r²SCAN+U run on FeGeMoO6 (P4_2nm, #102) finished: rms displacement at 298 K (O, c) = 0.062 Å, rms displacement at 298 K (O, perpendicular to c) = 0.070 Å
r²SCAN+rVV10 run on Fe2P-type BaI2, calculated at 300 K finished: frequency below which heat is carried (50%) = 29 cm-1, frequency below which heat is carried (90%) = 90 cm-1
PBEsol + SOC run on Al9HfSc2 (P4/mmm, #123) finished: highest phonon energy = 43 meV
r²SCAN+rVV10 run on Hg2PCl2 (C2/m, #12) finished: formation energy = -0.63 eV per atom
r²SCAN+U and HSE06 run on Co2TeO3 (C2/c, #15) finished: electronic permittivity = 6.73, ionic permittivity = 8.66, refractive index = 2.59, birefringence = 0.615, reflectance below the gap = 0.197, electronic polarisability = 13.2 Å³ per formula unit
r2SCAN meta-GGA run on ZrU2S5 (Pnma, #62), calculated at 300 K finished: lattice thermal conductivity = 2.3 W/(m K), isotopically pure lattice thermal conductivity = 2.3 W/(m K), lattice thermal conductivity in 100 nm grains = 1.5 W/(m K), lattice thermal diffusivity = 1.3 mm²/s, isochoric heat capacity = 1.80 MJ/(m³ K), heat capacity weighted anharmonic linewidth percent of frequency = 1.9
r2SCAN meta-GGA run on Al2Ru2LaB (P4/mmm, #123) finished: thermal pressure at 300 K (a) = 2.8 MPa/K, thermal pressure at 300 K (b) = 2.8 MPa/K, thermal pressure at 300 K (c) = 2.9 MPa/K
r²SCAN+rVV10 run on IrSb3S6 (P2_1/m, #11), calculated at 300 K finished: cubic forces at classical thermal displacements percent of harmonic = 16, four phonon percent of heat carrying phonons scattering = 10, tunnelling percent of conductivity = 7
r2SCAN meta-GGA run on Ca2PO3N (Pnma, #62) finished: mean electronic permittivity = 3.39
r2SCAN meta-GGA run on InSc2S (R3m, #160) finished: phonon energy below which half of the resistivity at 77 K lies = 7.2 meV
HSE06 + SOC run on SnGeO4 (Cmmm), holes finished: highest power factor over relaxation time (300 K) = 4.7 ×10¹⁰ W/(m K² s), highest power factor over relaxation time (600 K) = 13 ×10¹⁰ W/(m K² s), highest power factor over relaxation time (900 K) = 25 ×10¹⁰ W/(m K² s)
r²SCAN+rVV10 run on Ca6TeSe5 (C2/m) finished: rms displacement along one axis at 298 K (Ca) = 0.098 Å, rms displacement along one axis at 298 K (Te) = 0.090 Å, rms displacement along one axis at 298 K (Se) = 0.092 Å